Within r2SCAN meta-GGA, GaPtCa (space group Pnma) is found to have a CIELAB lightness L* of 78, a CIELAB a* of -7, a b* (CIELAB color) of 12 and a C*_ab of 14.